formula	space group	theory	result
monoclinic IrBiLaO6	Pc, no. 7	r2SCAN	mass density 8.21 g cm⁻³; energy relative to competing phases 32 meV per atom; cohesive energy of the solid 5.11 eV atom⁻¹
YRhPtSi2	P4/nmm	r2SCAN	mass density 8.79 g cm⁻³; energy relative to competing phases -12 meV per atom; cohesive energy of the solid 6.12 eV atom⁻¹; electronic DOS g(E_F) 0.30 per eV per atom